Computed values

formula & symmetry & method & result \\
\hline
Ca$_{4}$AgAl$_{3}$ intermetallic & Pmm2 & r²SCAN & mean Bader basin volume (Ca) 16.7 Å³; mean Bader basin volume (Ag) 41.0 Å³; mean Bader basin volume (Al) 37.9 Å³ \\
RuPt$_{3}$ intermetallic & P4/mmm & r²SCAN & mean Bader basin volume (Ru) 12.8 Å³; mean Bader basin volume (Pt) 15.5 Å³ \\
scandium nickel boride (ScNi$_{6}$B$_{4}$) & I$\bar{4}$2m & r²SCAN & mean Bader basin volume (Sc) 9.2 Å³; mean Bader basin volume (Ni) 11.0 Å³; mean Bader basin volume (B) 7.1 Å³ \\
cesium rubidium silver bromide (Cs$_{2}$RbAgBr$_{5}$) & Cmc2$_{1}$ & r2SCAN+rVV10 & mean Bader basin volume (Cs) 38.1 Å³; mean Bader basin volume (Rb) 28.7 Å³; mean Bader basin volume (Ag) 19.0 Å³; mean Bader basin volume (Br) 39.8 Å³ \\
Fe(NH$_{3}$)$_{2}$C$_{2}$O$_{4}$ & C2/c & r2SCAN+U+rVV10 & mean Bader basin volume (Fe) 10.3 Å³; mean Bader basin volume (C) 5.3 Å³; mean Bader basin volume (O) 16.3 Å³; mean Bader basin volume (N) 17.3 Å³; mean Bader basin volume (H) 3.6 Å³ \\
FeRu$_{2}$Rh$_{9}$ intermetallic & P4/mmm & r²SCAN & mean Bader basin volume (Fe) 10.1 Å³; mean Bader basin volume (Ru) 13.4 Å³; mean Bader basin volume (Rh) 14.0 Å³ \\
pilsenite (Bi$_{4}$Te$_{3}$) & - & r2SCAN+rVV10 & mean Bader basin volume (Bi) 31.7 Å³; mean Bader basin volume (Te) 38.5 Å³ \\
Ti$_{2}$Pt$_{2}$Zn intermetallic & P4/mbm & r²SCAN & mean Bader basin volume (Ti) 9.7 Å³; mean Bader basin volume (Pt) 22.6 Å³; mean Bader basin volume (Zn) 16.3 Å³ \\
potassium strontium phosphide (KSrP) & Pnma & r2SCAN+rVV10 & mean Bader basin volume (K) 23.3 Å³; mean Bader basin volume (Sr) 22.1 Å³; mean Bader basin volume (P) 48.7 Å³ \\
Ba6Bi2SbI3 & C2/m & r2SCAN+rVV10 & mean Bader basin volume (Ba) 31.7 Å³; mean Bader basin volume (Bi) 62.3 Å³; mean Bader basin volume (Sb) 60.2 Å³; mean Bader basin volume (I) 58.1 Å³ \\
potassium sodium cerium bromide (KNaCe$_{2}$Br$_{8}$) & P2/m & r2SCAN+U & mean Bader basin volume (K) 21.9 Å³; mean Bader basin volume (Na) 10.3 Å³; mean Bader basin volume (Ce) 21.5 Å³; mean Bader basin volume (Br) 45.0 Å³ \\
rubidium zinc manganese fluoride (Rb$_{2}$ZnMnF$_{6}$) & Fm$\bar{3}$m & r2SCAN+U & mean Bader basin volume (Rb) 22.3 Å³; mean Bader basin volume (Zn) 8.5 Å³; mean Bader basin volume (Mn) 9.7 Å³; mean Bader basin volume (F) 13.7 Å³ \\
Mg$_{2}$PdSn$_{2}$ intermetallic & C2/m & r²SCAN & mean Bader basin volume (Mg) 7.4 Å³; mean Bader basin volume (Pd) 29.1 Å³; mean Bader basin volume (Sn) 33.2 Å³ \\
C20H17ClN2O4 & P1 & r2SCAN+rVV10 & mean Bader basin volume (C) 10.6 Å³; mean Bader basin volume (H) 5.9 Å³; mean Bader basin volume (O) 17.5 Å³; mean Bader basin volume (N) 12.0 Å³; mean Bader basin volume (Cl) 5.5 Å³ \\
rhodium vanadium sulfide (RhV$_{3}$S$_{8}$) & C2 & r2SCAN+rVV10 & mean Bader basin volume (Rh) 13.4 Å³; mean Bader basin volume (V) 8.5 Å³; mean Bader basin volume (S) 22.6 Å³ \\
NH4MnPO4·H2O & Pnma & r2SCAN+U+rVV10 & mean Bader basin volume (N) 16.6 Å³; mean Bader basin volume (H) 2.3 Å³; mean Bader basin volume (Mn) 10.1 Å³; mean Bader basin volume (P) 2.8 Å³; mean Bader basin volume (O) 15.6 Å³ \\
CaAg2Sn2 & C2/m & r²SCAN & mean Bader basin volume (Ca) 16.2 Å³; mean Bader basin volume (Ag) 23.3 Å³; mean Bader basin volume (Sn) 29.8 Å³ \\
FeNi2Al4 & R-3m & r²SCAN & mean Bader basin volume (Fe) 16.4 Å³; mean Bader basin volume (Ni) 23.3 Å³; mean Bader basin volume (Al) 7.2 Å³ \\
CsKMg2P2 & P4mm & r2SCAN+rVV10 & mean Bader basin volume (Cs) 38.6 Å³; mean Bader basin volume (K) 23.0 Å³; mean Bader basin volume (Mg) 6.6 Å³; mean Bader basin volume (P) 43.4 Å³ \\
niobium nickel silicide (Nb$_{9}$Ni$_{4}$Si) & I4/mcm & r²SCAN & mean Bader basin volume (Nb) 15.6 Å³; mean Bader basin volume (Ni) 14.4 Å³; mean Bader basin volume (Si) 16.6 Å³ \\
CoInGa2O6 & C2/c & r2SCAN+U & mean Bader basin volume (Co) 7.9 Å³; mean Bader basin volume (In) 11.3 Å³; mean Bader basin volume (Ga) 8.8 Å³; mean Bader basin volume (O) 13.1 Å³ \\
Mg4Rh3Cu & I4/mmm & r²SCAN & mean Bader basin volume (Mg) 5.3 Å³; mean Bader basin volume (Rh) 25.7 Å³; mean Bader basin volume (Cu) 20.0 Å³ \\
cesium telluride (Cs$_{2}$Te$_{2}$) & P$\bar{6}$2m & r2SCAN+rVV10 & mean Bader basin volume (Cs) 42.6 Å³; mean Bader basin volume (Te) 54.3 Å³ \\
SmPdGa intermetallic & Pnma & r²SCAN & mean Bader basin volume (Sm) 18.9 Å³; mean Bader basin volume (Pd) 23.5 Å³; mean Bader basin volume (Ga) 18.5 Å³ \\